Calculated properties

HSE06 on r2SCAN geometries predicts that a Zn atom (bonded to 4 O; 2.99 Å from the defect) at interstitial H (charge +1; as a hydroxyl; nearest metals Ga at 2.3 Å, Zn at 2.4 Å, Ga at 2.5 Å, Ga at 2.5 Å and Zn at 2.6 Å) in amorphous Ga-Zn mixed oxide with a molar Ga-to-Zn ratio of 2:1 (remark: such values missed their lab check; a learned potential made the glass) has a ⁶⁷Zn NQCC (C_Q) of -31.1 MHz. LAK on r2SCAN geometries predicts that a Zn atom (bonded to 3 O and 1 H; to 4 O without the defect; 1.87 Å from the defect) at an O vacancy with one H 2.8 Å away (charge -1; as H on metal; the missing O was bonded to 2 In, 1 Ga and 1 Zn; the metals nearest to the vacant site are In at 1.5 Å, In at 2.1 Å, Zn at 2.2 Å, Ga at 2.2 Å and Ga at 3.4 Å) in a-In–Ga–Zn–O with cation ratio In:Ga:Zn = 3:1:2 (remark: such values missed their lab check; a learned potential made the glass; metals trap two of the electrons, and in HSE06 such forms are almost never as stable as charge +1) has a ⁶⁷Zn NQCC (C_Q) of 35.4 MHz. LAK on r2SCAN geometries gives a Zn atom (bonded to 4 O; 3.59 Å from the defect) at an O vacancy holding one H (charge -1; as H on metal; the missing O was bonded to 2 In, 1 Ga and 1 Zn; nearest metals Zn at 2.0 Å, In at 2.2 Å, In at 2.3 Å, Ga at 2.5 Å and Ga at 3.3 Å) in amorphous In-Ga-Zn oxide (In:Ga:Zn = 4:1:1) (remark: such values missed their lab check; a learned potential made the glass; it may ionize in a larger cell; metals trap two of the electrons, and in HSE06 such forms are almost never as stable as charge +1; the sign means little, as η is near 1) a ⁶⁷Zn NQCC (C_Q) of -23.2 MHz. r²SCAN predicts that a Zn atom (bonded to 3 O at 1.86 to 2.01 Å) in a-In–Ga–Zn–O with cation ratio In:Ga:Zn = 2:1:3 (melt-quench model no. 3, without defects) (remark: such values missed their lab check; a learned potential made the glass) has a ⁶⁷Zn NQCC (C_Q) of 46.0 MHz and a ηQ of 0.78. HSE06 on r2SCAN geometries predicts that a Zn atom (bonded to 4 O; 3.77 Å from the defect) at an O vacancy with one H 2.8 Å away (charge -1; as H on metal; the missing O was bonded to 3 Ga; the metals nearest to the vacant site are Ga at 1.5 Å, Ga at 1.6 Å, Ga at 2.5 Å, Zn at 3.3 Å and Zn at 3.7 Å) in amorphous Ga-Zn mixed oxide with a molar Ga-to-Zn ratio of 1:2 (remark: such values missed their lab check; a learned potential made the glass; metals trap two of the electrons, and in HSE06 such forms are almost never as stable as charge +1) has a ⁶⁷Zn NQCC (C_Q) of -14.6 MHz. HSE06 on r2SCAN geometries gives a Zn atom (bonded to 4 O; 2.57 Å from the defect) at an O vacancy (charge +2; the missing O was bonded to 1 Ga and 3 Zn; nearest metals Ga at 2.0 Å, Zn at 2.1 Å, Zn at 2.6 Å, Zn at 2.7 Å and Ga at 3.2 Å) in amorphous Ga-Zn mixed oxide with a molar Ga-to-Zn ratio of 1:5 (remark: such values missed their lab check; a learned potential made the glass) a ⁶⁷Zn NQCC (C_Q) of 28.1 MHz. r²SCAN predicts that a Zn atom (bonded to 4 O; 3.97 Å from the defect) at an O vacancy holding two H (charge 0; as two H on metals; the missing O was bonded to 4 Zn; nearest metals Zn at 1.9 Å, Zn at 1.9 Å, Zn at 2.3 Å, Zn at 2.4 Å and Zn at 3.1 Å) in amorphous In-Zn mixed oxide with a molar In-to-Zn ratio of 1:5 (remark: such values missed their lab check; a learned potential made the glass) has a ⁶⁷Zn NQCC (C_Q) of -14.0 MHz and a ηQ of 0.81. HSE06 on r2SCAN geometries predicts that a Zn atom (neighbours O at 1.97, 2.00 and 2.01 Å; H at 1.67 Å; nearest metal Zn at 3.29 Å; 1.67 Å from the defect) at an O vacancy holding two H (charge 0; as two H on metals; the missing O was bonded to 3 In and 1 Zn; nearest metals In at 2.1 Å, In at 2.1 Å, Zn at 2.3 Å, In at 2.5 Å and Zn at 2.9 Å) in a-In–Ga–Zn–O with cation ratio In:Ga:Zn = 3:1:1 (remark: such values missed their lab check; a learned potential made the glass) has a ⁶⁷Zn NQCC (C_Q) of -9.8 MHz and a ηQ of 0.79.